First-principles data

oxygen-deficient La-doped rutile TiO$_2$ (2 Ti-site La and 1 O vacancy in 12 f.u.) (lowest-energy ordering found, stress-free lattice, symmetry P1, ideal rutile axes chosen so that a ≤ b, single domain, mechanically clamped response at 0 K) was studied in DFT-PBEsol (remark: the same calculation in r2SCAN+rVV10 missed its lab check; the rutile cell is probably only metastable; the rutile cell is partly reconstructed; the rutile cell can't hold a distortion that may lower it; the cell is polar, so this may be a frozen ferroelectric's response; undoped rutile TiO2 comes out much too soft), where its permittivity between fields of ±1 MV/cm (along b) equals 69.7, its polarization induced by 1 MV/cm (along b, in the stiffer sense) equals 6.07 μC/cm², its energy density stored at 1 MV/cm (along b, in the stiffer sense) equals 3.01 J/cm³, its polarization induced by 1 MV/cm (along b, in the softer sense) equals 6.10 μC/cm² and its energy density stored at 1 MV/cm (along b, in the softer sense) equals 3.02 J/cm³.
a superlattice of alternating (001) layers of rock-salt MgO and CaO (1 and 1 cation planes in turn, stress-free, space group P4/mmm, pseudocubic axes a ≤ b, single domain at 0 K and fixed strain) was studied in DFT (LDA) (remark: not checked against measurements; r2SCAN+rVV10 misses the rise in permittivity seen in real (Be,Mg)O films), where its permittivity between fields of ±1 MV/cm (normal to the layers) equals 35.5, its polarization induced by 1 MV/cm (normal to the layers) equals 3.06 μC/cm² and its energy density stored at 1 MV/cm (normal to the layers) equals 1.50 J/cm³.
Within DFT-PBEsol, rutile TiO2 with 1 Zr for Ti in 8 formula units ((110) film clamped to the lattice of RuO2, space group P1, the ideal rutile cell's axes a ≤ b, single domain at 0 K and fixed strain) (remark: the same calculation in r2SCAN+rVV10 missed its lab check; functionals give different space groups; for one orientation of the dopants; seems to include a switch that may be irreversible; the cell is polar, so this may be a frozen ferroelectric's response; undoped rutile TiO2 comes out much too soft) is found to have a permittivity between fields of ±1 MV/cm (normal to the film) of 366, a polarization induced by 1 MV/cm (normal to the film, in the stiffer sense) of 30.66 μC/cm² and an energy density stored at 1 MV/cm (normal to the film, in the stiffer sense) of 14.54 J/cm³.
Within r2SCAN+rVV10 with PBEsol's Born charges and ε∞, perovskite SrHfO$_3$ with 2 Ga substituting for Hf and 1 O vacancy per 8 formula units (lowest arrangement found, stress-free, space group Amm2, pseudocubic axes a ≤ b ≤ c, single domain at 0 K and fixed strain) (remark: not checked against measurements) is found to have a permittivity between fields of ±1 MV/cm (along b) of 25.8, a polarization induced by 1 MV/cm (along b, in the stiffer sense) of 2.18 μC/cm², an energy density stored at 1 MV/cm (along b, in the stiffer sense) of 1.08 J/cm³, a polarization induced by 1 MV/cm (along b, in the softer sense) of 2.21 μC/cm² and an energy density stored at 1 MV/cm (along b, in the softer sense) of 1.12 J/cm³.
Within DFT (LDA), rutile TiO$_2$ (single-domain (001) film, -0.5% epitaxial strain, P42/mnm phase, parent rutile axes a ≤ b, T = 0 K, fixed strain) (remark: the same calculation in r2SCAN+rVV10 missed its lab check; undoped rutile TiO2 comes out much too soft) is found to have a permittivity between fields of ±1 MV/cm (normal to the film) of 248, a polarization induced by 1 MV/cm (normal to the film) of 21.87 μC/cm² and an energy density stored at 1 MV/cm (normal to the film) of 10.06 J/cm³.
perovskite CaTiO3 with 3 Y for Ca and 3 Al for Ti in 8 formula units (one quasi-random cell, stress-free, space group P1, pseudocubic axes a ≤ b ≤ c, single domain at 0 K and fixed strain) was studied in r2SCAN+rVV10 with PBEsol's Born charges and ε∞ (remark: this method missed its lab check; the perovskite cell's tilts and polarity may come from its cation order; the cell is polar, so this may be a frozen ferroelectric's response; r2SCAN+rVV10 overestimates undoped CaTiO3's permittivity), where its permittivity between fields of ±1 MV/cm (along b) equals 62.5, its polarization induced by 1 MV/cm (along b, in the stiffer sense) equals 4.96 μC/cm², its energy density stored at 1 MV/cm (along b, in the stiffer sense) equals 2.36 J/cm³, its polarization induced by 1 MV/cm (along b, in the softer sense) equals 5.93 μC/cm² and its energy density stored at 1 MV/cm (along b, in the softer sense) equals 2.93 J/cm³.
Within DFT (LDA), Zr-substituted perovskite CaTiO$_3$ (7 Zr on Ti sites per 8 formula units) (constant-strain, single-domain values at 0 K for one stress-free quasirandom P$\bar{1}$ structure, pseudocubic axes ordered a ≤ b ≤ c) (remark: not checked against measurements; r2SCAN+rVV10 overestimates undoped CaTiO3's permittivity) is found to have a permittivity between fields of ±1 MV/cm (along a) of 68.6, a polarization induced by 1 MV/cm (along a) of 5.99 μC/cm² and an energy density stored at 1 MV/cm (along a) of 2.87 J/cm³.
Within DFT-PBEsol, a rutile-type TiO$_2$–SnO$_2$ superlattice with (001) interfaces (3 and 1 cation planes in turn, stress-free, space group Imma, the ideal rutile cell's axes a ≤ b, single domain at 0 K and fixed strain) (remark: the same calculation in r2SCAN+rVV10 missed its lab check; undoped rutile TiO2 comes out much too soft) is found to have a permittivity between fields of ±1 MV/cm (normal to the layers) of 160, a polarization induced by 1 MV/cm (normal to the layers) of 14.05 μC/cm² and an energy density stored at 1 MV/cm (normal to the layers) of 6.42 J/cm³.
layered perovskite Sr$_3$Ti$_2$O$_7$ (Ruddlesden-Popper type) with Ba occupying 4 of the Sr sites in every 2 formula units (lowest arrangement found, stress-free, space group Fmm2, the ideal Ruddlesden-Popper cell's axes a ≤ b, single domain at 0 K and fixed strain) was studied in DFT-PBEsol (remark: the same calculation in r2SCAN+rVV10 missed its lab check; functionals disagree on whether it's polar; seems to include a switch that may be irreversible; the cell is polar, so this may be a frozen ferroelectric's response), where its permittivity between fields of ±1 MV/cm (along b) equals 209, its polarization induced by 1 MV/cm (along b, in the stiffer sense) equals 7.84 μC/cm², its energy density stored at 1 MV/cm (along b, in the stiffer sense) equals 3.29 J/cm³, its polarization induced by 1 MV/cm (along b, in the softer sense) equals 28.92 μC/cm² and its energy density stored at 1 MV/cm (along b, in the softer sense) equals 3.28 J/cm³.
a (110)-oriented SrTiO$_3$/LaAlO$_3$ perovskite superlattice (2 and 2 cation planes in turn, stress-free, space group P2/m, pseudocubic axes a ≤ b, single domain at 0 K and fixed strain) was studied in r2SCAN+rVV10 with PBEsol's Born charges and ε∞ (remark: this method missed its lab check; omits the quantum motion that keeps real SrTiO3 non-polar), where its permittivity between fields of ±1 MV/cm (normal to the layers) equals 47.0, its polarization induced by 1 MV/cm (normal to the layers) equals 4.07 μC/cm² and its energy density stored at 1 MV/cm (normal to the layers) equals 2.03 J/cm³.
perovskite-structured BaTiO$_3$ ((001) film at +2% biaxial strain, space group Amm2, pseudocubic axes a ≤ b, single domain at 0 K and fixed strain) was studied in r2SCAN+rVV10 with PBEsol's Born charges and ε∞ (remark: this method missed its lab check; the cell is polar, so this may be a frozen ferroelectric's response), where its permittivity between fields of ±1 MV/cm (normal to the film) equals 112, its polarization induced by 1 MV/cm (normal to the film) equals 9.85 μC/cm² and its energy density stored at 1 MV/cm (normal to the film) equals 4.49 J/cm³.
Within DFT-PBEsol, perovskite-structured NaNbO$_3$ (zero-stress R3c structure, a$_{pc}$ ≤ b$_{pc}$ ≤ c$_{pc}$, single domain, fixed strain, T = 0 K) (remark: the same calculation in r2SCAN+rVV10 missed its lab check; functionals give different space groups; the cell is polar, so this may be a frozen ferroelectric's response) is found to have a permittivity between fields of ±1 MV/cm (along a) of 55.1, a polarization induced by 1 MV/cm (along a, in the stiffer sense) of 3.83 μC/cm², an energy density stored at 1 MV/cm (along a, in the stiffer sense) of 1.78 J/cm³, a polarization induced by 1 MV/cm (along a, in the softer sense) of 5.74 μC/cm² and an energy density stored at 1 MV/cm (along a, in the softer sense) of 3.12 J/cm³.
Within DFT-PBEsol, Zr-doped anatase TiO$_2$ (1 Zr replacing Ti per 8 f.u.) (stress-free, space group P-42m, the ideal anatase cell's axes a ≤ b, single domain at 0 K and fixed strain) (remark: the same calculation in r2SCAN+rVV10 missed its lab check) is found to have a permittivity between fields of ±1 MV/cm (along b) of 79.9, a polarization induced by 1 MV/cm (along b) of 6.99 μC/cm² and an energy density stored at 1 MV/cm (along b) of 3.23 J/cm³.
Ca-substituted perovskite BaZrO$_3$ (2 Ca on Ba sites per 8 formula units) (one quasi-random cell, stress-free, space group Pmm2, pseudocubic axes a ≤ b ≤ c, single domain at 0 K and fixed strain) was studied in DFT-PBEsol (remark: not checked against measurements; the perovskite cell's tilts and polarity may come from its cation order; the cell is polar, so this may be a frozen ferroelectric's response), where its permittivity between fields of ±1 MV/cm (along a) equals 61.1, its polarization induced by 1 MV/cm (along a) equals 5.32 μC/cm² and its energy density stored at 1 MV/cm (along a) equals 2.68 J/cm³.
Within DFT (LDA), perovskite SrTiO3 with 1 Zr for Ti in 4 formula units ((001) film clamped to the lattice of LaNiO3, space group P4, pseudocubic axes a ≤ b, single domain at 0 K and fixed strain) (remark: the same calculation in r2SCAN+rVV10 missed its lab check; for one orientation of the dopants; the cell is polar, so this may be a frozen ferroelectric's response; omits the quantum motion that keeps real SrTiO3 non-polar) is found to have a permittivity between fields of ±1 MV/cm (normal to the film) of 40.4, a polarization induced by 1 MV/cm (normal to the film, in the stiffer sense) of 3.36 μC/cm² and an energy density stored at 1 MV/cm (normal to the film, in the stiffer sense) of 1.62 J/cm³.
Within r2SCAN+rVV10 with PBEsol's Born charges and ε∞, anatase TiO$_2$ co-doped with 1 Y on Ti and 1 Cl on O sites per 16 formula units (lowest arrangement found, stress-free, space group Pm, the ideal anatase cell's axes a ≤ b, single domain at 0 K and fixed strain) (remark: this method missed its lab check; the cell is polar, so this may be a frozen ferroelectric's response) is found to have a permittivity between fields of ±1 MV/cm (along b) of 70.7, a polarization induced by 1 MV/cm (along b) of 6.17 μC/cm² and an energy density stored at 1 MV/cm (along b) of 2.94 J/cm³.
anatase TiO2 with 1 Sc for Ti and 1 F for O in 8 formula units (lowest arrangement found, stress-free, space group Cmm2, the ideal anatase cell's axes a ≤ b, single domain at 0 K and fixed strain) was studied in DFT (LDA) (remark: the same calculation in r2SCAN+rVV10 missed its lab check), where its permittivity between fields of ±1 MV/cm (along b) equals 56.7, its polarization induced by 1 MV/cm (along b) equals 4.93 μC/cm² and its energy density stored at 1 MV/cm (along b) equals 2.45 J/cm³.
La/Al co-doped SrTiO$_3$ perovskite (1 La replacing Sr and 1 Al replacing Ti per 4 f.u.) (lowest arrangement found, (111) film at 0% biaxial strain, space group P1, pseudocubic axes a ≤ b ≤ c, single domain at 0 K and fixed strain) was studied in r2SCAN+rVV10 with PBEsol's Born charges and ε∞ (remark: this method missed its lab check; functionals disagree on how polar it is; for one orientation of the dopants; omits the quantum motion that keeps real SrTiO3 non-polar), where its permittivity between fields of ±1 MV/cm (normal to the film) equals 98.8, its polarization induced by 1 MV/cm (normal to the film, in the stiffer sense) equals 8.00 μC/cm² and its energy density stored at 1 MV/cm (normal to the film, in the stiffer sense) equals 3.59 J/cm³.
Within DFT (LDA), rutile TiO$_2$ ((101) film strained 25% of the way to the lattice of MoO2, space group P21/c, the ideal rutile cell's axes, single domain at 0 K and fixed strain) (remark: the same calculation in r2SCAN+rVV10 missed its lab check; undoped rutile TiO2 comes out much too soft) is found to have a permittivity between fields of ±1 MV/cm (normal to the film) of 275, a polarization induced by 1 MV/cm (normal to the film) of 24.29 μC/cm² and an energy density stored at 1 MV/cm (normal to the film) of 10.27 J/cm³.
a rutile-type TiO$_2$–HfO$_2$ superlattice with (001) interfaces (alternating 2 and 2 cation planes, relaxed to zero stress, space group P$\bar{4}$21m, ideal rutile axes with a ≤ b, single-domain response at constant strain and 0 K) was studied in DFT (LDA) (remark: the same calculation in r2SCAN+rVV10 missed its lab check; functionals give different space groups; undoped rutile TiO2 comes out much too soft), where its permittivity between fields of ±1 MV/cm (normal to the layers) equals 54.2, its polarization induced by 1 MV/cm (normal to the layers) equals 4.71 μC/cm² and its energy density stored at 1 MV/cm (normal to the layers) equals 2.34 J/cm³.
Within r2SCAN+rVV10 with PBEsol's Born charges and ε∞, an anatase cell of 16 TiO$_2$ units in which barium replaces 1 of the titanium atoms and 1 oxygen atom is missing (space group P1, lowest-energy configuration sampled, fully relaxed at zero pressure, a ≤ b in the parent anatase frame, single domain, strain held fixed, 0 K) (remark: this method missed its lab check; the anatase cell is partly reconstructed; functionals disagree on whether it's polar; seems to include a switch that may be irreversible; the cell is polar, so this may be a frozen ferroelectric's response) is found to have a permittivity between fields of ±1 MV/cm (along a) of 79.2, a polarization induced by 1 MV/cm (along a, in the stiffer sense) of 4.79 μC/cm², an energy density stored at 1 MV/cm (along a, in the stiffer sense) of 2.24 J/cm³, a polarization induced by 1 MV/cm (along a, in the softer sense) of 9.06 μC/cm² and an energy density stored at 1 MV/cm (along a, in the softer sense) of 2.50 J/cm³.
Within DFT (LDA), Hf-substituted perovskite SrTiO$_3$ (1 Hf on Ti sites per 4 formula units) (monodomain P1 phase in a (001) film, misfit strain u$_m$ = 0%, pseudocubic axes a ≤ b, constant-strain conditions, T = 0 K) (remark: the same calculation in r2SCAN+rVV10 missed its lab check; for one orientation of the dopants; seems to include a switch that may be irreversible; the cell is polar, so this may be a frozen ferroelectric's response; its symmetry isn't settled; omits the quantum motion that keeps real SrTiO3 non-polar) is found to have a permittivity between fields of ±1 MV/cm (normal to the film) of 191, a polarization induced by 1 MV/cm (normal to the film, in the stiffer sense) of 4.86 μC/cm² and an energy density stored at 1 MV/cm (normal to the film, in the stiffer sense) of 2.33 J/cm³.
a rutile cell of 8 TiO$_2$ formula units in which silicon replaces 1 of the titanium atoms (single-domain (001) film, 0% epitaxial strain, C2/m phase, parent rutile axes a ≤ b, T = 0 K, fixed strain) was studied in DFT-PBEsol (remark: the same calculation in r2SCAN+rVV10 missed its lab check; undoped rutile TiO2 comes out much too soft), where its permittivity between fields of ±1 MV/cm (normal to the film) equals 137, its polarization induced by 1 MV/cm (normal to the film) equals 12.04 μC/cm² and its energy density stored at 1 MV/cm (normal to the film) equals 5.73 J/cm³.
a superlattice of alternating (110) layers of rock-salt MgO and BeO (4 and 2 cation planes in turn, stress-free, space group P21, pseudocubic axes a ≤ b, single domain at 0 K and fixed strain) was studied in DFT (LDA) (remark: not checked against measurements; r2SCAN+rVV10 misses the rise in permittivity seen in real (Be,Mg)O films), where its permittivity between fields of ±1 MV/cm (normal to the layers) equals 8.89, its polarization induced by 1 MV/cm (normal to the layers) equals 0.70 μC/cm² and its energy density stored at 1 MV/cm (normal to the layers) equals 0.35 J/cm³.
an anatase cell of 16 TiO$_2$ units in which bismuth replaces 2 of the titanium atoms and 1 oxygen atom is missing (minimum-energy configuration among those examined, no residual stress, sp. gr. P$\bar{1}$, anatase parent-cell axes (a ≤ b), monodomain at constant strain and 0 K) was studied in r2SCAN+rVV10 with PBEsol's Born charges and ε∞ (remark: this method missed its lab check; the anatase cell is partly reconstructed), where its permittivity between fields of ±1 MV/cm (along b) equals 46.4, its polarization induced by 1 MV/cm (along b) equals 4.02 μC/cm² and its energy density stored at 1 MV/cm (along b) equals 2.02 J/cm³.
layered perovskite Sr$_3$Ti$_2$O$_7$ (Ruddlesden-Popper type) with Ca occupying 2 of the Sr sites in every 2 formula units (lowest arrangement found, stress-free, space group Cc, the ideal Ruddlesden-Popper cell's axes a ≤ b, single domain at 0 K and fixed strain) was studied in DFT (LDA) (remark: the same calculation in r2SCAN+rVV10 missed its lab check; the cell is polar, so this may be a frozen ferroelectric's response), where its permittivity between fields of ±1 MV/cm (along b) equals 70.5, its polarization induced by 1 MV/cm (along b, in the stiffer sense) equals 5.66 μC/cm², its energy density stored at 1 MV/cm (along b, in the stiffer sense) equals 2.73 J/cm³, its polarization induced by 1 MV/cm (along b, in the softer sense) equals 6.64 μC/cm² and its energy density stored at 1 MV/cm (along b, in the softer sense) equals 3.40 J/cm³.
Within r2SCAN+rVV10 with PBEsol's Born charges and ε∞, oxygen-deficient B-doped rutile TiO$_2$ (2 Ti-site B and 1 O vacancy in 16 f.u.) (lowest-energy ordering found, stress-free lattice, symmetry P1, ideal rutile axes chosen so that a ≤ b, single domain, mechanically clamped response at 0 K) (remark: this method missed its lab check; the cell is polar, so this may be a frozen ferroelectric's response; undoped rutile TiO2 comes out much too soft) is found to have a permittivity between fields of ±1 MV/cm (along c) of 81.8, a polarization induced by 1 MV/cm (along c, in the stiffer sense) of 7.05 μC/cm², an energy density stored at 1 MV/cm (along c, in the stiffer sense) of 3.48 J/cm³, a polarization induced by 1 MV/cm (along c, in the softer sense) of 7.26 μC/cm² and an energy density stored at 1 MV/cm (along c, in the softer sense) of 3.63 J/cm³.
anatase TiO2 with 4 Hf for Ti in 8 formula units (one quasi-random cell, stress-free, space group P21, the ideal anatase cell's axes a ≤ b, single domain at 0 K and fixed strain) was studied in DFT (LDA) (remark: the same calculation in r2SCAN+rVV10 missed its lab check; seems to include a switch that may be irreversible; the cell is polar, so this may be a frozen ferroelectric's response), where its permittivity between fields of ±1 MV/cm (along b) equals 73.9, its polarization induced by 1 MV/cm (along b, in the stiffer sense) equals 4.49 μC/cm², its energy density stored at 1 MV/cm (along b, in the stiffer sense) equals 1.85 J/cm³, its polarization induced by 1 MV/cm (along b, in the softer sense) equals 8.42 μC/cm² and its energy density stored at 1 MV/cm (along b, in the softer sense) equals 2.10 J/cm³.
Within DFT (LDA), a rutile-type TiO$_2$–GeO$_2$ superlattice with (001) interfaces (alternating 5 and 1 cation planes, relaxed to zero stress, space group C2/m, ideal rutile axes with a ≤ b, single-domain response at constant strain and 0 K) (remark: the same calculation in r2SCAN+rVV10 missed its lab check; undoped rutile TiO2 comes out much too soft) is found to have a permittivity between fields of ±1 MV/cm (normal to the layers) of 129, a polarization induced by 1 MV/cm (normal to the layers) of 11.30 μC/cm² and an energy density stored at 1 MV/cm (normal to the layers) of 5.39 J/cm³.
Within r2SCAN+rVV10 with PBEsol's Born charges and ε∞, rutile TiO2 with 1 Sc for Ti and 1 V for Ti in 8 formula units (lowest arrangement found, stress-free, space group P1, the ideal rutile cell's axes a ≤ b, single domain at 0 K and fixed strain) (remark: this method missed its lab check; the cell is polar, so this may be a frozen ferroelectric's response; undoped rutile TiO2 comes out much too soft) is found to have a permittivity between fields of ±1 MV/cm (along c) of 73.4, a polarization induced by 1 MV/cm (along c, in the stiffer sense) of 6.38 μC/cm², an energy density stored at 1 MV/cm (along c, in the stiffer sense) of 3.17 J/cm³, a polarization induced by 1 MV/cm (along c, in the softer sense) of 6.44 μC/cm² and an energy density stored at 1 MV/cm (along c, in the softer sense) of 3.20 J/cm³.
layered perovskite Sr$_3$Ti$_2$O$_7$ (Ruddlesden-Popper type) with Pb occupying 2 of the Sr sites in every 2 formula units (lowest arrangement found, stress-free, space group P-1, the ideal Ruddlesden-Popper cell's axes a ≤ b, single domain at 0 K and fixed strain) was studied in DFT-PBEsol (remark: the same calculation in r2SCAN+rVV10 missed its lab check), where its permittivity between fields of ±1 MV/cm (along a) equals 140, its polarization induced by 1 MV/cm (along a) equals 12.35 μC/cm² and its energy density stored at 1 MV/cm (along a) equals 5.34 J/cm³.
a (110)-oriented SrTiO$_3$/CaZrO$_3$ perovskite superlattice (1 and 1 cation planes in turn, stress-free, space group Ccc2, pseudocubic axes a ≤ b, single domain at 0 K and fixed strain) was studied in r2SCAN+rVV10 with PBEsol's Born charges and ε∞ (remark: this method missed its lab check; the cell is polar, so this may be a frozen ferroelectric's response; omits the quantum motion that keeps real SrTiO3 non-polar), where its permittivity between fields of ±1 MV/cm (normal to the layers) equals 48.4, its polarization induced by 1 MV/cm (normal to the layers) equals 4.19 μC/cm² and its energy density stored at 1 MV/cm (normal to the layers) equals 2.09 J/cm³.